Computed values

Task: estimate the DFT (LDA) result for ordered BaZn₁.₅Cd₀.₅O₃ (#5) (remark: doubtful: it includes the strain energy of another functional's geometry).
Answer: BaZn₂O₃–BaCd₂O₃ mixing energy (Immm endmembers as reference) 17.52 meV atom⁻¹